Simulation summary

At the r²SCAN with independent particles and HSE06's gap, where absorption reaches 1 per μm level, 4H-gallium nitride shows a photon energy at which the absorption coefficient reaches 1 μm⁻¹ of 3.12 eV.
According to r²SCAN+rVV10 with independent particles and HSE06's gap, where absorption reaches 1 per μm, Mg3Te2I2 (space group P-3m1) (remark: by direct transitions alone, 0.89 eV above the indirect gap) has a photon energy at which the absorption coefficient reaches 1 μm⁻¹ of 3.33 eV.
According to r²SCAN with independent particles and HSE06's gap, where absorption reaches 1 per μm, Rb2HfO3 (space group No. 4) (gap: HSE06, wavelength: 470, thickness: 500) (remark: 0.70 eV above the gap) has a photon energy at which the absorption coefficient reaches 1 μm⁻¹ of 5.22 eV.
According to r²SCAN with independent particles and HSE06's gap, where absorption reaches 1 per μm, ZnGa4Se5 (space group No. 156) has a photon energy at which the absorption coefficient reaches 1 μm⁻¹ of 1.26 eV.